Calculated properties

Q: What does r²SCAN ΔSCF on r²SCAN+rVV10 geometries give for a surface Zn atom (bonded to 3 O, and to Cl of the adsorbate; 1.7 Å below the adsorbate-free surface's top heavy atom) beside intact adsorbed GaCl3 on bare, unpassivated amorphous InGaZnO4 (coverage 0.86 per nm²) (remark: its lab check passed, but had no case like this; one small patch, and a learned potential made the glass; partly dissociated, with a bond stretched by over 18%; its calibration, in a metal, may not carry over)?
A: The Zn 2p3/2 core-electron binding energy (CEBE) from the adsorbate-free substrate's vacuum level on a scale anchored to one measured line is 1027.57 eV.

Task: estimate the r2SCAN result for P42/nmc ZrO2 containing 12.5 cation% Gd, 6.25 cation% Si and compensating vacancies on 3.12% of O sites (stress-free, one quasi-random Zr26Gd4Si2O62 cell) (remark: the same calculation in r2SCAN+rVV10 missed its lab check; the tetragonal cell is distorted, and is tetragonal only on average).
Answer: tr(ε^S)/3 (static, relative) 32.9, smallest eigenvalue of the static ε_r tensor at zero strain change 25.2, intermediate principal static dielectric constant at constant strain 35.7 and largest principal static dielectric constant at fixed strain 38.0

Q: What does ωB97M(2) with measured sublimation enthalpies and rev-vdW-DF2's formation energy of the solid give for the reaction 3 [AlH(CH3)2]2(g) + 1/2 [ScCl3]2(g) → Al3Sc(s) + 3 Al(CH3)2Cl(g) + 6 CH4(g) (remark: the same calculation in ωB97M-V missed its lab check)?
A: The heat of reaction at 298 K (ΔH) is -1.90 eV.

Task: estimate the HSE06 result for Al on C's site in C [Fd-3m] (charge 0, spin 1/2, about C3v symmetry, nucleus: Al with 4 C at 1.77 to 1.84 Å, part of the defect, 1.84 Å from the atom with the most spin) (remark: the isotropic part lacks core polarization).
Answer: smallest-magnitude principal value of the ²⁷Al hyperfine tensor 5.12 MHz, intermediate-magnitude principal component of A(²⁷Al) -67.9 MHz and principal ²⁷Al hyperfine coupling of largest magnitude -67.9 MHz

Q: What does HSE06-D3(BJ)//r²SCAN+rVV10 give for the reaction [C5H7O2]* + HfI4 → I* + [C5H7O2]HfI3* at a full inhibitor layer of acetylacetone (enol) (bound by Hacac + OH* → C5H7O2* + H2O; 3.3 per nm²), less one molecule per cell, on amorphous HfO2 with 6.7 OH per nm² (1.19 nm² cell) (remark: not checked against measurements; from a constrained structure, not a true saddle; one patch of a glass that a learned potential made; the constraint may raise the top)?
A: The transition-state energy relative to the separated reactants is 0.30 eV and the activation energy from the adsorbed state is 2.41 eV.

Q: What does scalar-relativistic r²SCAN give for the Se + In system (two neutral atoms in free space) (lowest electronic state found, positive if the In end is positive)?
A: The dipole moment at a separation of 1.4 Å is 0.42 D, the dipole moment at a separation of 1.5 Å is 0.76 D, the dipole moment at a separation of 1.6 Å is 1.11 D, the dipole moment at a separation of 1.8 Å is 1.83 D, the dipole moment at a separation of 2 Å is 2.55 D and the dipole moment at a separation of 2.2 Å is 3.22 D.

Task: estimate the r²SCAN on r²SCAN+rVV10 geometries result for reacted H2S (split into SH (with no bond to the surface) and H (on N)) on AlN(10-10) fully covered with Al-NH2 and N-H groups (one NH2 per top Al, one H per top N) (coverage 1.08 per nm²) (remark: other products may be lower).
Answer: ΔVL on adsorption with respect to the adsorbate-free substrate 0.90 eV

Task: estimate the binary-encounter-Bethe (BEB) theory on Hartree-Fock orbitals with an ωB97M-V threshold result for gaseous V(OH)3 (name: trihydroxovanadium) (remark: not checked against measurements; Hartree-Fock's electronic state may differ from DFT's).
Answer: electron-impact total ionization cross section (TICS) at 70 eV 8.30 Å², electron-impact total ionization cross section (TICS) at 100 eV 8.59 Å², electron-impact total ionization cross section (TICS) at 200 eV 7.51 Å², electron-impact total ionization cross section (TICS) at 500 eV 4.79 Å² and electron-impact total ionization cross section (TICS) at 1000 eV 3.00 Å²

Q: What does ωB97M-V//PBE0-D3(BJ) give for the gas-phase reaction WF5(OSiMe3) → WF5 + OSiMe3 (remark: not checked against measurements; unsure, as CCSD(T) disagrees)?
A: The bond dissociation enthalpy (BDE) at 298 K is 436.8 kJ/mol, the Gibbs free energy change of the reaction at 298 K and 1 bar is 380 kJ/mol, the Gibbs free energy change of the reaction at 500 K and 1 bar is 339 kJ/mol and the Gibbs free energy change of the reaction at 700 K and 1 bar is 300 kJ/mol.

Task: estimate the PBE0-D3(BJ)/SMD//B3LYP-D4 result for the aqueous cleavage of the Si-N bond of Si(NH2)2(OH)-N(SiH3)2 (a cluster model of silicon nitride) by F⁻ (3 further explicit waters, etchant at 1 mol/L, associative path) (remark: this method missed its lab check; the change with temperature is unreliable; ωB97M-V's Si-N barriers are far below those from measured etch rates).
Answer: lg(k/s⁻¹) per bond from Eyring theory at 80 °C and c(etchant) = 1 mol/L -1.5

Task: estimate the HSE06 ΔSCF on r²SCAN+rVV10 geometries result for a C atom (bonded to 3 H and C; one of 2 alike) of intact adsorbed SiH3(NEt2) on bare Si(100), with buckled dimers (p(2×2)) (coverage 0.85 per nm²) (remark: not checked against measurements; at best metastable, as a reacted form is lower).
Answer: core-level C 1s binding-energy shift (relative to C bonded to 3 H and C in gaseous SiH3(NEt2)) -0.34 eV

Q: What does LAK on r²SCAN geometries give for a Zn atom (bonded to 4 O; to 5 O without the defect; 3.53 Å from the defect) at an O vacancy (charge +2; the missing O was bonded to 2 In and 1 Ga; nearest metals In at 2.2 Å, In at 2.5 Å, Ga at 3.0 Å, Ga at 3.1 Å and In at 3.3 Å) in amorphous In-Ga-Zn-O (In:Ga:Zn = 3:1:2) (remark: such values missed their lab check; a learned potential made the glass; includes a lasting rearrangement of the glass)?
A: The ⁶⁷Zn quadrupole coupling C_Q (eQV_zz/h) is -27.8 MHz.